{"formula": "Cu3InO2", "sg": "P2", "case": "(100) surface, d_slab = 13.6 Å", "xc": "DFT (LDA)", "remark": "doubtful: it includes the strain energy of another functional's geometry", "surface energy per unit area [J m⁻²]": 0.57}
{"formula": "YSc3Pt4Bi4", "sg": "P-43m", "xc": "DFT-r2SCAN", "bulk modulus K [GPa]": 106}
{"formula": "BrClTl2", "sg": "R-3m", "case": "(11-20) surface, d_slab = 4.5 Å", "xc": "DFT-HSE06", "CBM depth below vacuum [eV]": 1.87}
{"formula": "1T-tin diselenide", "case": "isolated sheet, layer number N = 1", "xc": "CHGNet 0.3.0+D3(BJ) (machine-learned potential)", "cleaving energy [J m⁻²]": 0.39}
{"formula": "beta-GaS", "sg": "P63/mmc", "case": "neutral Ga interstitial, 32-atom cell", "xc": "PBE+D3(BJ)", "largest atomic shift in the host crystal [angstrom]": 0.192}
{"formula": "MoS2Se2W", "sg": "Pm", "xc": "PBE+D3(BJ)", "unit-cell parameter a [angstrom]": 5.568, "b-axis length [angstrom]": 3.217, "unit cell dimension c [angstrom]": 12.57}
{"formula": "InN (indium nitride)", "sg": "F-43m", "case": "(110) surface, d_slab = 5.3 Å", "xc": "DFT (LDA)", "calculated Eg [eV]": 0.54, "observed": "bulk InN (zincblende, F-43m): band gap = 0.61 eV (direct)"}
{"formula": "CdHgCl4", "sg": "C2/m", "xc": "DFT (LDA)", "me* [m0]": 0.37}
{"formula": "Bi2Te2S", "sg": "R3m", "case": "sheet, 2 layers", "xc": "HSE06@PBE", "remark": "doubtful", "IP [eV]": 4.85}
{"formula": "Cs2GeI6", "sg": "Fm-3m", "xc": "DFT-PBE", "calculated Eg [eV]": 0.00}
{"formula": "ZnIn2GeO6", "sg": "R-3", "case": "neutral In-on-Zn antisite, 40-atom cell, from the pure elements", "xc": "PW91", "remark": "doubtful: it includes the strain energy of another functional's geometry", "formation enthalpy [eV]": 0.96}
{"formula": "GaN3Sc2", "sg": "P-3m1", "case": "substitutional In on the Sc site, 1 out of 8", "xc": "WC", "calculated largest spacing between adjacent energy levels near the Fermi level [eV]": 1.099, "calculated highest occupied to lowest unoccupied eigenvalue gap [eV]": 1.099}
{"formula": "InTe (indium monotelluride)", "sg": "Fm-3m", "case": "neutral antisite In on the Te sublattice, supercell of 32 atoms, under indium-rich conditions", "xc": "DFT-PBEsol", "formation enthalpy [eV]": 0.14}
{"formula": "C2HfTi", "sg": "P4/mmm", "case": "(110) surface, d_slab = 4.5 Å", "xc": "DFT-PBEsol", "mean distance to the closest neighbouring atom [angstrom]": 2.131, "distance between the top and bottom atomic planes of the slab [angstrom]": 2.246, "smallest interatomic separation [angstrom]": 2.026}
{"formula": "β-TaNO", "sg": "P21/c", "case": "(001) surface, 5.2 Å film", "xc": "TPSS", "calculated Eg [eV]": 1.98, "observed": "bulk TaNO (P21/c): band gap = 2.4 eV (powder, metal-loaded photocatalyst)"}
{"formula": "CaCu5-type Cu5La", "case": "substitutional Hf on the La site, 16.7% Hf-doped", "xc": "rev-vdW-DF2", "near-Fermi-level density of states (DOS, window half-width ≈ 0.4 eV) [states/eV per atom]": 0.591}